Simulation summary

CdPb5S2Se4 (P1), constrained to the CdHg5S2Se4 lattice | HISS+SOC | calculated lowest direct band-gap energy E_dir: 0.770 eV
Ca4AsSbO (I4mm), ε_biax = +1.6% in the (100) plane | HSE12s | calculated lowest direct band-gap energy E_dir: 1.954 eV
BaTiAs2O8 (P-3) | HSE06 | calculated lowest direct band-gap energy E_dir: 4.855 eV
Ba3P2O8 (R-3m) | GLLB-SC | calculated lowest direct band-gap energy E_dir: 9.408 eV
SrCa3O4 (Pm-3m), +3% biaxial strain in the (001) plane, other dimensions held | GGA-PBEsol | calculated lowest direct band-gap energy E_dir: 3.129 eV
RhGaS (Pmn2_1), +1% uniaxial strain parallel to [010] | AM05 | calculated lowest direct band-gap energy E_dir: 0.500 eV
KScS2 (P-3m1) | rMS-RPBEl | calculated lowest direct band-gap energy E_dir: 2.828 eV
MgIn2SnAs4 (I-42m) | r²SCAN | calculated lowest direct band-gap energy E_dir: 0.598 eV